DFT results

When columbite NiNb$_2$O$_6$ is calculated with r2SCAN+U, the single-axis rms displacement u$_{rms}$ (Ni, 0 K) is 0.039 Å, the single-axis rms displacement u$_{rms}$ (Nb, 0 K) is 0.032 Å and the single-axis rms displacement u$_{rms}$ (O, 0 K) is 0.054 Å.
We ran DFT (r2SCAN) on monoclinic KNd$_2$NbO$_6$ in C2/m, #12 and found that its single-axis rms displacement u$_{rms}$ (K, 0 K) is 0.056 Å, its single-axis rms displacement u$_{rms}$ (Nd, 0 K) is 0.032 Å, its single-axis rms displacement u$_{rms}$ (Nb, 0 K) is 0.032 Å and its single-axis rms displacement u$_{rms}$ (O, 0 K) is 0.057 Å.
We ran r2SCAN+rVV10 on rhombohedral HgP$_2$ in R3m, #160 and found that its single-axis rms displacement u$_{rms}$ (Hg, 0 K) is 0.054 Å and its single-axis rms displacement u$_{rms}$ (P, 0 K) is 0.054 Å.
When CsScGeS3 in P21/m is calculated with r2SCAN+rVV10, the single-axis rms displacement u$_{rms}$ (Cs, 0 K) is 0.049 Å, the single-axis rms displacement u$_{rms}$ (Sc, 0 K) is 0.048 Å, the single-axis rms displacement u$_{rms}$ (Ge, 0 K) is 0.046 Å and the single-axis rms displacement u$_{rms}$ (S, 0 K) is 0.053 Å.
We ran r2SCAN+rVV10 on trigonal SnSb$_4$Se$_7$ in P$\bar{3}$m1, #164 and found that its single-axis rms displacement u$_{rms}$ (Sn, 0 K) is 0.045 Å, its single-axis rms displacement u$_{rms}$ (Sb, 0 K) is 0.046 Å and its single-axis rms displacement u$_{rms}$ (Se, 0 K) is 0.046 Å.
When monoclinic Mg$_4$NF$_5$ in C2/m, #12 is calculated with DFT (r2SCAN), the single-axis rms displacement u$_{rms}$ (Mg, 0 K) is 0.052 Å, the single-axis rms displacement u$_{rms}$ (N, 0 K) is 0.051 Å and the single-axis rms displacement u$_{rms}$ (F, 0 K) is 0.062 Å.
We ran DFT (r2SCAN) on delafossite LaCuO$_2$ and found that its single-axis rms displacement u$_{rms}$ (La, 0 K) is 0.036 Å, its single-axis rms displacement u$_{rms}$ (Cu, 0 K) is 0.050 Å and its single-axis rms displacement u$_{rms}$ (O, 0 K) is 0.059 Å.
We ran r2SCAN+rVV10 on orthorhombic Ba$_3$Se$_2$S in Immm, #71 and found that its single-axis rms displacement u$_{rms}$ (Ba, 0 K) is 0.040 Å, its single-axis rms displacement u$_{rms}$ (Se, 0 K) is 0.046 Å and its single-axis rms displacement u$_{rms}$ (S, 0 K) is 0.058 Å.
We ran DFT (r2SCAN) on YBO3 in P-1 and found that its single-axis rms displacement u$_{rms}$ (Y, 0 K) is 0.035 Å, its single-axis rms displacement u$_{rms}$ (B, 0 K) is 0.052 Å and its single-axis rms displacement u$_{rms}$ (O, 0 K) is 0.057 Å.
We ran DFT (r2SCAN) on cubic CuZnCr$_4$Se$_8$ in F$\bar{4}$3m, #216 and found that its single-axis rms displacement u$_{rms}$ (Cu, 0 K) is 0.048 Å, its single-axis rms displacement u$_{rms}$ (Zn, 0 K) is 0.046 Å, its single-axis rms displacement u$_{rms}$ (Cr, 0 K) is 0.043 Å and its single-axis rms displacement u$_{rms}$ (Se, 0 K) is 0.040 Å.
We ran DFT (r2SCAN) on orthorhombic LaPS in Pnma, #62 and found that its single-axis rms displacement u$_{rms}$ (La, 0 K) is 0.034 Å, its single-axis rms displacement u$_{rms}$ (P, 0 K) is 0.053 Å and its single-axis rms displacement u$_{rms}$ (S, 0 K) is 0.050 Å.
We ran DFT (r2SCAN) on antifluorite K$_2$O and found that its single-axis rms displacement u$_{rms}$ (K, 0 K) is 0.062 Å and its single-axis rms displacement u$_{rms}$ (O, 0 K) is 0.072 Å.